DFT results

We ran r2SCAN meta-GGA on La2Pd6Au (space group No. 164) and found that its states at the Fermi level per eV per atom of its element (La 5d) is 0.22, its states at the Fermi level per eV per atom of its element (La 4f) is 0.025, its states at the Fermi level per eV per atom of its element (Pd 4d) is 0.13 and its states at the Fermi level per eV per atom of its element (Au 5d) is 0.094.

We ran HSE06 hybrid DFT on Na2BiInBr6 (space group R3) and found that its calculated least direct gap is 3.02 eV, its calculated band gap with spin-orbit coupling is 1.88 eV and its calculated least direct gap with spin-orbit coupling is 1.89 eV.

We ran r²SCAN+rVV10 on C12H12CaN2O8 (space group No. 14) and found that its mean electron mass is 3.90 electron masses.

When TbRe2 (space group P63/mmc) is calculated with r2SCAN meta-GGA, the elastic constant (C11) is 300 GPa, the elastic constant (C12) is 181 GPa, the elastic constant (C13) is 164 GPa, the elastic constant (C33) is 306 GPa and the elastic constant (C44) is 31.0 GPa.